DFT results

compound	functional	remark	thermodynamic threshold energy at 0 K [eV]
gas-phase dissociative electron attachment e⁻ + GeH3(NMe2) → GeH3 + NMe2⁻	CCSD(T)//ωB97X-D3(BJ)	not checked against measurements	2.58
gas-phase dissociative ionization e⁻ + SiMeI3 → SiMeI2⁺ + I + 2 e⁻	CCSD(T)//ωB97X-D3(BJ)	not checked against measurements	9.94
electron-induced dipolar dissociation of gaseous SiBr<sub>2</sub>I<sub>2</sub> into Br⁻ and SiBrI<sub>2</sub>⁺	B2GP-PLYP-D3(BJ)//ωB97X-D3(BJ)	not checked against measurements	7.64
electron-induced loss of a singly charged oxygen cation from gas-phase SO<sub>2</sub>(OH) leaving neutral SO(OH) and 2 free electrons	CCSD(T)//ωB97X-D3(BJ)	not checked against measurements	17.25